Computed values

crystal	symmetry	system	functional	displacement of Ce from the lattice site [Å]
ZnInGaO4	R3m	Ce on Zn's site, ordered model, charge +2	r2SCAN	0.05